amorphous InGaZnO₄ with a low mass density of 5.24 g cm⁻³, In atom (bonded to 6 O at 2.06 to 2.24 Å), pristine structure from quench run 6 by LAK on r²SCAN geometries (remark: such values missed their lab check, which had only other elements; a learned potential made the glass) => ¹¹⁵In C_Q -74 MHz
N₂* → 2 N* on Rh(211) by optB88-vdW//rev-vdW-DF2 (remark: not checked against measurements) => reaction energy relative to isolated adsorbed species, without coadsorbate interactions -0.34 eV
the reaction Ir(EtCp)(cod)* → Ir(cyclo[C(CHCH3)CHCHCHCH])(cod)* + H* on Si-terminated IrSi(011) (axes b < a < c), cod: 1,5-cyclooctadiene by harmonic transition-state theory on RPBE//rev-vdW-DF2 (remark: the barrier may be too low, as DFT didn't follow the whole path; the barrier may be far too high, as the path may not begin at the reactant's lowest pose; the reactant is unbound in this method, so this means little) => log10 of the forward rate coefficient in s⁻¹ at 200 °C 10.7, log10 of the forward rate coefficient in s⁻¹ at 300 °C 11.1, log10 of the forward rate coefficient in s⁻¹ at 400 °C 11.3
disordered RuO2 layer on Ru(0001), with 3.8 OH per nm² (a model of ruthenium's native oxide), reaction RuO4 → RuO3* + O*, 1.57 nm² cell by r²SCAN+rVV10 (remark: this method missed its lab check on barriers; one patch of a glass that a learned potential made) => transition-state energy relative to the separated reactants -1.69 eV
O at the Σ11 (113) symmetric tilt boundary about [11̄0] in fcc Cu, interstitial solute, 1.18×10¹⁴ atoms/cm² by PBEsol + Landauer transport (remark: the same calculation in r2SCAN missed its lab check on pure metals' clean boundaries; may not be converged) => ΔγGB (specific resistance change from the clean GB) 0.109 fΩ m², Sharvin-corrected specific resistance 0.174 fΩ m², mean electron reflectance 16.5 %, G/A (Landauer) 0.9493 ×10¹⁵ S/m²
gaseous IrOF3, name: trifluorooxoiridium by CCSD(T)//ωB97X-D3(BJ) (remark: not checked against measurements; a ground state's spin is unsure) => EA_ad 4.01 eV, negative-ion vertical detachment energy 4.54 eV
amorphous In-Ga-Zn-O (In:Ga:Zn = 2:1:2), O atom (bonded to 1 In, 1 Ga and 1 Zn; 3.03 Å from the defect) at interstitial H (charge -1; as H on metal; nearest metals Zn at 1.6 Å, Zn at 1.7 Å, Ga at 2.8 Å, Zn at 3.3 Å and Ga at 3.3 Å) by HSE06 on r²SCAN geometries (remark: such values missed their lab check; a learned potential made the glass; usually not the lowest form at this charge) => ¹⁷O QCC (C_Q) 5.09 MHz
Si₀.₅Ge₀.₅(100)-2×1 with 1 ML of H (one on every dimer atom), C atom (in C5H13AlO; bonded to H, O and 2 C) of reacted AlMe2(OiPr) (inserted into a surface Ge-Si bond), θ = 0.82 nm⁻² by PBEsol ΔSCF on r²SCAN+rVV10 geometries (remark: not checked against measurements; one random arrangement of the alloy; other products may be lower; less sure, as electrons probably drifted into a level that the hole pulls down) => C 1s binding energy shift relative to C bonded to H, O and 2 C in gas-phase AlMe2(OiPr) -0.19 eV